monoclinic HfO2, In substitutional on Hf adjacent to a C substitutional on O (In(Hf)–C(O)), charge 0, spin 1/2, on the O site with 3 Hf at a mean 2.08 Å, about C1 symmetry, nucleus: O with 3 Hf at 2.13 to 2.18 Å and 1 In at 2.42 Å, 2.87 Å from the atom with the most spin by PBEsol on HSE06 geometries (remark: the sign means little, as η is near 1) => quadrupole coupling eQVzz/h of ¹⁷O -0.46 MHz